Task: estimate the MACE-MPA-0+D3(BJ) (machine-learned potential) result for a 2D form of InSe (two monolayers in the same orientation, selenium above selenium).
Answer: interlayer binding energy of the bilayer 0.163 J m-2

Q: What does PBE+D3(BJ) give for a 2D form of SnSiCS (parallel-stacked bilayer, Sn on top of S)?
A: The interlayer binding energy of the bilayer is 0.223 J m-2.